Simulation summary

## amorphous form of In<sub>2</sub>O<sub>3</sub>, O atom (bonded to 4 In; 3.28 Å from the defect) at an O vacancy (charge +2; the missing O was bonded to 4 In; nearest metals In at 2.1 Å, In at 2.3 Å, In at 2.6 Å, In at 2.7 Å and In at 3.3 Å)
LAK on r2SCAN geometries results
remark: such values missed their lab check; a learned potential made the glass
quadrupole coupling C_Q of ¹⁷O: 1.03 MHz

## amorphous 10:1:1 indium-gallium-zinc oxide, O atom (bonded to 4 In; 3.79 Å from the defect) at interstitial H (charge -1; as a hydroxyl; nearest metals Ga at 2.7 Å, Zn at 2.7 Å, In at 2.8 Å, In at 3.0 Å and In at 3.2 Å)
HSE06 on r2SCAN geometries results
remark: such values missed their lab check; a learned potential made the glass; it may ionize in a larger cell; metals trap two of the electrons, and in HSE06 such forms are almost never as stable as charge +1; includes a lasting rearrangement of the glass
quadrupole coupling C_Q of ¹⁷O: -2.49 MHz

## amorphous In-Ga oxide (In:Ga = 1:2), O atom (bonded to 2 In and 1 Ga; 3.76 Å from the defect) at interstitial H (charge -1; as H on metal; nearest metals Ga at 1.8 Å, In at 2.1 Å, In at 2.4 Å, In at 3.3 Å and Ga at 3.5 Å)
LAK on r2SCAN geometries results
remark: such values missed their lab check; a learned potential made the glass; usually not the lowest form at this charge; includes a lasting rearrangement of the glass
quadrupole coupling C_Q of ¹⁷O: 4.90 MHz

## amorphous 2:3:1 indium-gallium-zinc oxide, O atom (bonded to 1 In, 1 Ga and 2 Zn; 2.99 Å from the defect) at an O vacancy with one H 3.0 Å away (charge -1; as H on metal; the missing O was bonded to 2 Ga and 1 Zn; the metals nearest to the vacant site are Zn at 1.8 Å, In at 2.0 Å, In at 2.5 Å, Ga at 3.3 Å and Ga at 3.5 Å)
HSE06 on r2SCAN geometries results
remark: such values missed their lab check; a learned potential made the glass; metals trap two of the electrons, and in HSE06 such forms are almost never as stable as charge +1; includes a lasting rearrangement of the glass; the sign means little, as η is near 1
quadrupole coupling C_Q of ¹⁷O: -2.73 MHz

## amorphous form of Ga<sub>2</sub>O<sub>3</sub>, O atom (bonded to 3 Ga at 1.83 to 2.02 Å), defect-free, quenched sample 5
LAK on r2SCAN geometries results
remark: such values missed their lab check; a learned potential made the glass
quadrupole coupling C_Q of ¹⁷O: 5.00 MHz

## amorphous GaZnO_x (Ga/Zn = 2/1), O atom (bonded to 3 Ga; 2.61 Å from the defect) at an O vacancy (charge 0; the missing O was bonded to 2 Ga and 1 Zn; nearest metals Ga at 1.2 Å, Ga at 1.5 Å, Zn at 2.7 Å, Ga at 3.5 Å and Zn at 3.6 Å)
DFT-r2SCAN results
remark: such values missed their lab check; a learned potential made the glass; includes a lasting rearrangement of the glass
quadrupole coupling C_Q of ¹⁷O: 5.46 MHz
field-gradient asymmetry η: 0.75

## amorphous InZnO_x (In/Zn = 5/1), O atom (bonded to 3 In; 3.00 Å from the defect) at an O vacancy holding one H (charge +1; as H on metal; the missing O was bonded to 3 In; nearest metals In at 1.9 Å, In at 2.0 Å, In at 2.1 Å, In at 3.6 Å and In at 3.7 Å)
LAK on r2SCAN geometries results
remark: such values missed their lab check; a learned potential made the glass
quadrupole coupling C_Q of ¹⁷O: 5.22 MHz

## amorphous InZnO_x (In/Zn = 1/1), O atom (bonded to 3 In and 1 Zn; 3.26 Å from the defect) at interstitial H (charge +1; as a hydroxyl; nearest metals Zn at 2.2 Å, In at 2.6 Å, In at 2.7 Å, In at 2.7 Å and In at 2.9 Å)
LAK on r2SCAN geometries results
remark: such values missed their lab check; a learned potential made the glass
quadrupole coupling C_Q of ¹⁷O: -1.82 MHz

## amorphous Ga-Zn oxide (Ga:Zn = 1:1), O atom (neighbours Ga at 1.83 Å (which has 4 O), Ga at 1.87 Å (4 O), Ga at 2.18 Å (6 O); 2.01 Å from the defect) at an O vacancy (charge +2; the missing O was bonded to 2 Ga and 1 Zn; nearest metals Zn at 1.6 Å, Ga at 2.2 Å, Ga at 2.6 Å, Zn at 3.2 Å and Ga at 3.3 Å)
LAK on r2SCAN geometries results
remark: such values missed their lab check; a learned potential made the glass; includes a lasting rearrangement of the glass
quadrupole coupling C_Q of ¹⁷O: 4.53 MHz
field-gradient asymmetry η: 0.77

## amorphous 4:1:1 indium-gallium-zinc oxide, O atom (bonded to 4 In; 2.88 Å from the defect) at an O vacancy holding one H (charge +1; as H on metal; the missing O was bonded to 3 In; nearest metals In at 2.1 Å, In at 2.2 Å, In at 2.2 Å, In at 3.0 Å and In at 3.5 Å)
DFT-r2SCAN results
remark: such values missed their lab check; a learned potential made the glass
quadrupole coupling C_Q of ¹⁷O: 2.01 MHz
field-gradient asymmetry η: 0.76

## amorphous In-Ga oxide (In:Ga = 1:1), O atom (bonded to 1 In and 3 Ga; to 1 In and 2 Ga without the defect; 3.41 Å from the defect) at interstitial H (charge -1; as a hydroxyl; nearest metals Ga at 2.3 Å, Ga at 2.5 Å, In at 2.6 Å, Ga at 2.6 Å and In at 2.9 Å)
HSE06 on r2SCAN geometries results
remark: such values missed their lab check; a learned potential made the glass; metals trap two of the electrons, and in HSE06 such forms are almost never as stable as charge +1; includes a lasting rearrangement of the glass
quadrupole coupling C_Q of ¹⁷O: -2.87 MHz

## amorphous InGaO_x (In/Ga = 3/1), O atom (bonded to 3 In and 1 Ga at 1.88 to 2.35 Å), defect-free, quenched sample 7
r2SCAN with semicore states results
remark: such values missed their lab check; a learned potential made the glass
quadrupole coupling C_Q of ¹⁷O: 3.63 MHz

## amorphous 2:1:3 indium-gallium-zinc oxide, O atom (bonded to 2 In and 2 Zn; 2.75 Å from the defect) at an O vacancy holding one H (charge +1; as H on metal; the missing O was bonded to 2 In, 1 Ga and 1 Zn; nearest metals Ga at 1.7 Å, In at 2.2 Å, In at 2.5 Å, Zn at 2.5 Å and Ga at 3.2 Å)
LAK on r2SCAN geometries results
remark: such values missed their lab check; a learned potential made the glass
quadrupole coupling C_Q of ¹⁷O: 2.21 MHz

## amorphous 1:1:2 indium-gallium-zinc oxide, O atom (bonded to 1 In, 1 Ga and 1 Zn; 3.69 Å from the defect) at interstitial H (charge +1; as a hydroxyl; nearest metals Zn at 2.4 Å, Zn at 2.6 Å, Zn at 2.8 Å, Ga at 2.9 Å and In at 3.0 Å)
LAK on r2SCAN geometries results
remark: such values missed their lab check; a learned potential made the glass; includes a lasting rearrangement of the glass
quadrupole coupling C_Q of ¹⁷O: 4.91 MHz

## amorphous InGaO_x (In/Ga = 1/5), O atom (neighbours Ga at 1.88 Å (which has 3 O), Ga at 1.91 Å (5 O), In at 2.03 Å (6 O); 3.67 Å from the defect) at an O vacancy holding one H (charge -1; as H on metal; the missing O was bonded to 3 Ga; nearest metals Ga at 1.4 Å, Ga at 1.9 Å, Ga at 2.0 Å, Ga at 3.2 Å and Ga at 3.5 Å)
LAK on r2SCAN geometries results
remark: such values missed their lab check; a learned potential made the glass; metals trap two of the electrons, and in HSE06 such forms are almost never as stable as charge +1
quadrupole coupling C_Q of ¹⁷O: 4.50 MHz
field-gradient asymmetry η: 0.79

## amorphous In-Ga-Zn oxide (In:Ga:Zn = 2:1:2), O atom (neighbours Zn at 1.88 Å (which has 4 O), Zn at 1.93 Å (3 O), In at 2.03 Å (5 O); 2.92 Å from the defect) at an O vacancy holding one H (charge -1; as H on metal; the missing O was bonded to 2 In and 2 Zn; nearest metals In at 2.0 Å, Zn at 2.0 Å, In at 2.1 Å, Zn at 2.3 Å and Ga at 3.4 Å)
LAK on r2SCAN geometries results
remark: such values missed their lab check; a learned potential made the glass; it may ionize in a larger cell; metals trap two of the electrons, and in HSE06 such forms are almost never as stable as charge +1
quadrupole coupling C_Q of ¹⁷O: 3.02 MHz
field-gradient asymmetry η: 0.69

## amorphous In-Ga-Zn oxide (In:Ga:Zn = 3:2:1), O atom (bonded to 3 In and 1 Ga at 2.11 to 2.23 Å), defect-free, quenched sample 7
r2SCAN with semicore states results
remark: such values missed their lab check; a learned potential made the glass
quadrupole coupling C_Q of ¹⁷O: -2.99 MHz

## amorphous 3:1:1 indium-gallium-zinc oxide, O atom (of a hydroxyl; neighbours Zn at 2.01 Å (which has 4 O), Zn at 2.13 Å (4 O), In at 2.28 Å (5 O); H at 1.031 Å; 1.03 Å from the defect) at interstitial H (charge -1; as a hydroxyl; nearest metals Zn at 2.3 Å, In at 2.5 Å, Zn at 2.5 Å, In at 2.7 Å and In at 3.0 Å)
DFT-r2SCAN results
remark: such values missed their lab check; a learned potential made the glass; metals trap two of the electrons, and in HSE06 such forms are almost never as stable as charge +1
quadrupole coupling C_Q of ¹⁷O: -2.80 MHz
field-gradient asymmetry η: 0.72

## amorphous GaZnO_x (Ga/Zn = 1/2), O atom (bonded to 2 Ga and 1 Zn; 2.76 Å from the defect) at interstitial H (charge -1; as a hydroxyl; nearest metals Zn at 2.4 Å, Ga at 2.6 Å, Zn at 2.6 Å, Ga at 2.6 Å and Zn at 3.0 Å)
DFT-r2SCAN results
remark: such values missed their lab check; a learned potential made the glass; metals trap two of the electrons, and in HSE06 such forms are almost never as stable as charge +1
quadrupole coupling C_Q of ¹⁷O: 5.77 MHz
field-gradient asymmetry η: 0.48

## amorphous In-Ga-Zn oxide (In:Ga:Zn = 1:1:4), O atom (bonded to 1 In, 1 Ga and 1 Zn; 3.54 Å from the defect) at an O vacancy (charge 0; the missing O was bonded to 1 In and 2 Zn; nearest metals Zn at 1.6 Å, Zn at 1.7 Å, In at 1.8 Å, Zn at 2.8 Å and In at 3.0 Å)
DFT-r2SCAN results
remark: such values missed their lab check; a learned potential made the glass
quadrupole coupling C_Q of ¹⁷O: 4.62 MHz
field-gradient asymmetry η: 0.86

## amorphous InZnO_x (In/Zn = 1/5), O atom (bonded to 2 In and 2 Zn; 2.95 Å from the defect) at an O vacancy (charge +2; the missing O was bonded to 2 In and 2 Zn; nearest metals Zn at 2.0 Å, In at 2.4 Å, Zn at 2.6 Å, In at 2.9 Å and Zn at 3.3 Å)
HSE06 on r2SCAN geometries results
remark: such values missed their lab check; a learned potential made the glass
quadrupole coupling C_Q of ¹⁷O: 1.97 MHz

## amorphous 1:4:1 indium-gallium-zinc oxide, O atom (bonded to 2 Ga and 1 Zn; 3.25 Å from the defect) at an O vacancy holding one H (charge -1; as H on metal; the missing O was bonded to 1 In, 2 Ga and 1 Zn; nearest metals Ga at 1.7 Å, Zn at 2.1 Å, In at 2.3 Å, Ga at 2.6 Å and Ga at 3.4 Å)
HSE06 on r2SCAN geometries results
remark: such values missed their lab check; a learned potential made the glass; metals trap two of the electrons, and in HSE06 such forms are almost never as stable as charge +1; includes a lasting rearrangement of the glass; the sign means little, as η is near 1
quadrupole coupling C_Q of ¹⁷O: 4.08 MHz

## amorphous InZnO_x (In/Zn = 2/1), O atom (bonded to 3 In and 1 Zn; 3.96 Å from the defect) at two interstitial H from a split H2 (charge 0; as one H on metal and a hydroxyl; the metals nearest to either H are Zn at 1.6 Å, Zn at 2.4 Å, In at 2.5 Å, Zn at 2.6 Å and In at 2.7 Å)
DFT-r2SCAN results
remark: such values missed their lab check; a learned potential made the glass
quadrupole coupling C_Q of ¹⁷O: -2.17 MHz
field-gradient asymmetry η: 0.88

## amorphous 3:1:2 indium-gallium-zinc oxide, O atom (bonded to 1 In, 1 Ga and 1 Zn; to 2 In, 1 Ga and 1 Zn without the defect; 3.42 Å from the defect) at interstitial H (charge -1; as H on metal; nearest metals Zn at 1.6 Å, Zn at 1.8 Å, Zn at 3.0 Å, Zn at 3.6 Å and Ga at 3.7 Å)
LAK on r2SCAN geometries results
remark: such values missed their lab check; a learned potential made the glass; usually not the lowest form at this charge; includes a lasting rearrangement of the glass
quadrupole coupling C_Q of ¹⁷O: 3.12 MHz